Computed values

1. reaction Ru(chd)(CO)3* + O* → Ru(chd)(CO)2* + CO2* on Ru(0001) precovered with 5.0 O per nm², 1.59 nm² cell, chd: 1,3-cyclohexadiene: harmonic transition-state theory on r²SCAN+rVV10//rev-vdW-DF2 (remark: the same calculation in rev-vdW-DF2 missed its lab check on clean surfaces' barriers; the barrier may be too low, as DFT didn't follow the whole path; DFT didn't follow the whole path; may be too fast, as any rise to the separated fragments isn't counted) log10(kf/s⁻¹) at 200 °C, per site at unit coverages -6.1, log10(kf/s⁻¹) at 300 °C, per site at unit coverages -2.7, log10(kf/s⁻¹) at 400 °C, per site at unit coverages -0.3
2. the reaction AlF3* → AlF2* + F* on Ir(111): harmonic transition-state theory on RPBE//rev-vdW-DF2 log10 of the forward rate constant in s⁻¹ at 200 °C 1.7, log10 of the forward rate constant in s⁻¹ at 300 °C 3.7, log10 of the forward rate constant in s⁻¹ at 400 °C 5.1, log10 of the backward rate constant in site⁻¹ s⁻¹ at 300 °C and unit coverages 11.3, log10 of the fraction of gas-phase collisions with the surface that lead to reaction at 300 °C -9.1
3. acac* → CH3C(O)CHC(CH2)O* + H* on the Rh(211) surface, acac: acetylacetonate: harmonic transition-state theory on RPBE//rev-vdW-DF2 log10 of the forward rate constant in s⁻¹ at 200 °C 4.9, log10 of the forward rate constant in s⁻¹ at 300 °C 6.2, log10 of the forward rate constant in s⁻¹ at 400 °C 7.1, log10 of the backward rate constant in site⁻¹ s⁻¹ at 300 °C and unit coverages 6.4
4. CH3NC* -> CH2NC* + H* on RhSi(011) with the MnP structure, Si-terminated, in the b < a < c setting: harmonic transition-state theory on rev-vdW-DF2 (remark: this method missed its lab check on barriers) log10 of the forward rate constant in s⁻¹ at 200 °C 1.0, log10 of the forward rate constant in s⁻¹ at 300 °C 3.1, log10 of the forward rate constant in s⁻¹ at 400 °C 4.6, log10 of the backward rate constant in site⁻¹ s⁻¹ at 300 °C and unit coverages 3.7
5. decomposition of surface-bound CCCCC to surface-bound CCC and C2 on silicon-terminated NbSi2(10-12): harmonic transition-state theory on RPBE//rev-vdW-DF2 (remark: the surface itself rearranges) log10 of the forward rate constant in s⁻¹ at 200 °C 2.8, log10 of the forward rate constant in s⁻¹ at 300 °C 4.7, log10 of the forward rate constant in s⁻¹ at 400 °C 5.9, log10 of the backward rate constant in site⁻¹ s⁻¹ at 300 °C and unit coverages 1.2
6. the reaction TiCl2* → TiCl* + Cl* on Al-terminated Al3Ti(110): harmonic transition-state theory on optB88-vdW//rev-vdW-DF2 (remark: the same calculation in rev-vdW-DF2 missed its lab check on barriers) log10 of the forward rate constant in s⁻¹ at 200 °C 4.1, log10 of the forward rate constant in s⁻¹ at 300 °C 5.6, log10 of the forward rate constant in s⁻¹ at 400 °C 6.7, log10 of the backward rate constant in site⁻¹ s⁻¹ at 300 °C and unit coverages 10.9
7. formation of cyclo[C(CH2CH3)(Si)CHCHCHCH]* and Cl* from cyclo[C(CH2CH3)(SiCl)CHCHCHCH]* on the Si termination of IrSi(011) (lattice constants b < a < c): harmonic transition-state theory on r²SCAN+rVV10//rev-vdW-DF2 (remark: the same calculation in rev-vdW-DF2 missed its lab check on barriers; the saddle has no imaginary mode on a rigid slab) log10 of the forward rate constant in s⁻¹ at 200 °C 9.0, log10 of the forward rate constant in s⁻¹ at 300 °C 9.7, log10 of the forward rate constant in s⁻¹ at 400 °C 10.1, log10 of the backward rate constant in site⁻¹ s⁻¹ at 300 °C and unit coverages 10.4
8. the reaction AlH2(acac)* → AlH2* + acac* on Al/Co-terminated CoAl(110), acac: acetylacetonate: harmonic transition-state theory on RPBE//rev-vdW-DF2 (remark: a much lower path may exist) log10 of the forward rate constant in s⁻¹ at 200 °C -18.8, log10 of the forward rate constant in s⁻¹ at 300 °C -13.6, log10 of the forward rate constant in s⁻¹ at 400 °C -9.9, log10 of the backward rate constant in site⁻¹ s⁻¹ at 300 °C and unit coverages 5.4, log10 of the fraction of gas-phase collisions with the surface that lead to reaction at 300 °C -9.9
9. the reaction Mo((CH3)3CN)2(N(CH3)2)2* → Mo((CH3)3CN)2(N(CH3)2)* + N(CH3)2* on Mo(110) precovered with 3.4 N(CH3)2 per nm², 1.75 nm² cell: harmonic transition-state theory on rev-vdW-DF2 (remark: this method missed its lab check on clean surfaces' barriers; may be too fast, as any rise to the separated fragments isn't counted) log10 of the forward rate constant in s⁻¹ at 200 °C -2.4, log10 of the forward rate constant in s⁻¹ at 300 °C -1.0, log10 of the forward rate constant in s⁻¹ at 400 °C 0.1, log10 of the reactive sticking probability at 300 °C, assuming no blocking by the layer -15.9
10. elementary step CCCCC* → CCCC* + C* on NiSi2(111) with Si termination: harmonic transition-state theory on RPBE//rev-vdW-DF2 (remark: the surface itself rearranges) log10 of the forward rate constant in s⁻¹ at 200 °C -7.3, log10 of the forward rate constant in s⁻¹ at 300 °C -3.9, log10 of the forward rate constant in s⁻¹ at 400 °C -1.5, log10 of the backward rate constant in site⁻¹ s⁻¹ at 300 °C and unit coverages 7.2
11. AlBr3* -> AlBr2* + Br* on γ-TiAl(110) with Al termination: harmonic transition-state theory on optB88-vdW//rev-vdW-DF2 (remark: the same calculation in rev-vdW-DF2 missed its lab check on barriers) log10 of the forward rate constant in s⁻¹ at 200 °C 11.7, log10 of the forward rate constant in s⁻¹ at 300 °C 11.9, log10 of the forward rate constant in s⁻¹ at 400 °C 12.0, log10 of the backward rate constant in site⁻¹ s⁻¹ at 300 °C and unit coverages 11.8, log10 of the fraction of gas-phase collisions with the surface that lead to reaction at 300 °C 0.0
12. the reaction Me-amd* → CH3NC(CH3)NCH2* + H* on Al-terminated θ-CuAl2(001), Me-amd: N,N'-dimethylacetamidinate: harmonic transition-state theory on r²SCAN+rVV10//rev-vdW-DF2 (remark: the same calculation in rev-vdW-DF2 missed its lab check on barriers) log10 of the forward rate constant in s⁻¹ at 200 °C 2.0, log10 of the forward rate constant in s⁻¹ at 300 °C 3.7, log10 of the forward rate constant in s⁻¹ at 400 °C 5.0, log10 of the backward rate constant in site⁻¹ s⁻¹ at 300 °C and unit coverages 3.7